Computed values

r2SCAN run on amorphous In-Ga-Zn oxide (In:Ga:Zn = 3:1:1), O atom (bonded to 1 In, 1 Ga and 1 Zn; 2.76 Å from the defect) at an O vacancy with one H 2.9 Å away (charge -1; as H on metal; the missing O was bonded to 2 In, 1 Ga and 1 Zn; the metals nearest to the vacant site are In at 1.4 Å, Ga at 1.7 Å, In at 2.5 Å, Zn at 2.5 Å and In at 3.6 Å) (remark: not checked against measurements; a learned potential made the glass; metals trap two of the electrons, and in HSE06 such forms are almost never as stable as charge +1; without the cell's charged background, about 0.2 eV higher per unit of positive charge; with the core hole its sign may differ) finished: initial-state O 1s core-level binding energy shift relative to the O average in the defect-free film = -0.43 eV, initial-state oxygen 1s core-electron binding energy minus that of the same atom without the defect = -0.02 eV
r2SCAN run on a-InGaZnO (In:Ga:Zn = 3:2:1), O atom (bonded to 3 In and 1 Ga; 3.40 Å from the defect) at interstitial H (charge +1; as a hydroxyl; nearest metals Ga at 2.4 Å, Ga at 2.6 Å, Ga at 2.6 Å, In at 2.6 Å and In at 2.9 Å) (remark: not checked against measurements; a learned potential made the glass; without the cell's charged background, about 0.2 eV higher per unit of positive charge; with the core hole its sign may differ) finished: initial-state O 1s core-level binding energy shift relative to the O average in the defect-free film = 0.11 eV, initial-state oxygen 1s core-electron binding energy minus that of the same atom without the defect = 0.21 eV
r2SCAN run on amorphous Ga-Zn mixed oxide with a molar Ga-to-Zn ratio of 2:1, O atom (bonded to 3 Ga; 2.42 Å from the defect) at an O vacancy (charge 0; the missing O was bonded to 3 Ga; nearest metals Ga at 1.4 Å, Ga at 1.9 Å, Ga at 2.7 Å, Zn at 3.2 Å and Ga at 3.5 Å) (remark: not checked against measurements; a learned potential made the glass; with the core hole its sign may differ) finished: initial-state O 1s core-level binding energy shift relative to the O average in the defect-free film = 0.01 eV, initial-state oxygen 1s core-electron binding energy minus that of the same atom without the defect = -0.73 eV
r2SCAN run on a-InGaZnO (In:Ga:Zn = 1:4:1), O atom (bonded to 2 Ga and 1 Zn; 3.04 Å from the defect) at an O vacancy (charge 0; the missing O was bonded to 1 In, 2 Ga and 1 Zn; nearest metals Ga at 1.5 Å, Zn at 1.8 Å, In at 2.3 Å, Ga at 2.8 Å and Zn at 3.1 Å) (remark: not checked against measurements; a learned potential made the glass; with the core hole its sign may differ) finished: initial-state O 1s core-level binding energy shift relative to the O average in the defect-free film = -0.32 eV, initial-state oxygen 1s core-electron binding energy minus that of the same atom without the defect = 0.08 eV